Calculated properties

DFT (r2SCAN) predicts that AsSe2Tl (R3m, No. 160) has a hole effective mass (harmonic mean over directions) of 0.683 m_e.
SCAN gives wolframite-type MgMoO4 (P2/c, No. 13) (remark: doubtful) a hole effective mass (harmonic mean over directions) of 2.862 m_e.
DFT-PBEsol gives AsLiSr (P63/mmc, No. 194) a hole effective mass (harmonic mean over directions) of 0.201 m_e, a shear modulus (VRH average) of 35.78 GPa, a Hill-averaged Young's modulus of 83.97 GPa, an elastic modulus C11 of 99.81 GPa and an elastic modulus C12 of 17.99 GPa.
DFT (r2SCAN) predicts that Cd7S5Se2 (R3m, No. 160) has a hole effective mass (harmonic mean over directions) of 0.406 m_e.